sodium thallium oxide (NaTlO) in Pmmn, no. 59
functional: r²SCAN+rVV10
average electron effective mass: 0.64 mₑ

C16H16Cl2N4O6 in P-1, no. 2
functional: r²SCAN+rVV10
average electron effective mass: 4.30 mₑ